DFT results

We ran rVV10 on Hf2SSe2Te (No. 156) (remark: doubtful) and found that its density of states within about 0.4 eV of the Fermi level is 0.156 states/eV per atom.